Computed values

## elementary step Zn(C2H5)2Cl* + * → Zn(C2H5)2* + Cl* on W(110)
harmonic transition-state theory on RPBE//rev-vdW-DF2 results
remark: a bond is so stretched that an adsorbate may be little more than its pieces; no saddle, as the path falls straight to the products
log10 of the rate constant of the forward reaction in s⁻¹ at 200 °C: 13.0
log10 of the rate constant of the forward reaction in s⁻¹ at 300 °C: 12.9
log10 of the rate constant of the forward reaction in s⁻¹ at 400 °C: 12.8

## amorphous In-Ga-Zn oxide (In:Ga:Zn = 3:2:1), O atom (bonded to 3 In and 1 Zn; 3.25 Å from the defect) at an O vacancy (charge 0; the missing O was bonded to 1 In, 1 Ga and 1 Zn; nearest metals Zn at 1.6 Å, Ga at 1.6 Å, In at 2.2 Å, Ga at 3.2 Å and Ga at 3.7 Å)
LAK on r2SCAN geometries results
remark: such values missed their lab check; a learned potential made the glass; the sign means little, as η is near 1
¹⁷O QCC (C_Q): -2.48 MHz

## Zr in place of one Ta atom 4.2 Å below the Si-terminated TaSi2(10-12) surface
rev-vdW-DF2 results
remark: this method missed its lab check on pure metals
substitution energy of Zr for Ta relative to bulk Zr and bulk Ta: -0.13 eV

## amorphous oxide of In and Zn in the atomic ratio 1:5, O atom (neighbours Zn at 1.97 Å (which has 4 O), Zn at 2.01 Å (5 O), Zn at 2.01 Å (4 O), In at 2.21 Å (5 O)), quenched structure 4, no defects
r2SCAN ΔSCF results
remark: not checked against measurements; a learned potential made the glass
O 1s core-level shift (CLS) from the mean O binding energy in the pristine film: -0.04 eV